compound; system; functional; remark; result
a free-standing (001) film of 6 cation layers cut from non-polar orthorhombic (Pbcn) ZrO2; indexed on a 5.0 × 5.6 × 5.2 Å cell, with 1 H2O taken up on each face per 28 Å² cell; HSE06 on r²SCAN+rVV10 geometries; "not checked against measurements; the Pbcn crystal isn't quite a minimum; it may have no barrier to the lower form; sensitive to the arrangement of H; only metastable"; size of the vacuum-level shift from one face to the other 0.00 eV
vacuum-separated Hf0.5Zr0.5O2 (111) slab containing 5 cation layers and constructed from the monoclinic structure (space group P21/c); Hf/Zr/Hf/Zr plane sequence, 4 substitutional NH on O sites per side per 49 Å² cell; LDA on r²SCAN+rVV10 geometries; "not checked against measurements; sensitive to the arrangement of H"; size of the vacuum-level shift from one face to the other 0.03 eV
a free-standing (101) film of 5 cation layers cut from tetragonal (P42/nmc) HfO2; indexed on a 3.6 × 3.6 × 5.2 Å cell, with 1 HF taken up on each face per 45 Å² cell; r²SCAN+rVV10; "not checked against measurements; sensitive to the arrangement of H"; "size of the vacuum-level shift from one face to the other 0.00 eV; shift in bulk-based ionization potential from the bare-slab value (averaged over both surfaces) 0.19 eV"
a free-standing (101) film of 6 cation layers cut from rutile (P42/mnm) GeO2; 2×1 cell, with 2 HCl taken up on each face per 46 Å² cell; r²SCAN on r²SCAN+rVV10 geometries; "not checked against measurements; sensitive to the arrangement of H"; size of the vacuum-level shift from one face to the other 0.00 eV